| crystal | theory | remark | segregation energy referenced to the solute's lowest-energy site in bulk Ru (negative values favor segregation) [eV] |
|---|---|---|---|
| diffusion of F along the (11-21)[1-100] symmetric tilt GB in hcp Ru | PBEsol | the same calculation in r2SCAN missed its lab check | -1.16 |